Calculated properties

When Cd3HgZn2Te6 in P3m1 is calculated with PET-MAD-S 1.6 (machine-learned potential), the Hill shear modulus is 13.48 GPa, the Hill Young's modulus EH is 36.39 GPa, the C11 is 58.69 GPa, the C12 is 31.42 GPa, the C13 is 26.95 GPa and the C33 is 76.98 GPa.